RPBE//rev-vdW-DF2 run on the reaction CH2CHCHC* → CHCHCHC* + H* on Ni(111) finished: activation barrier from the adsorbed reactant = 0.76 eV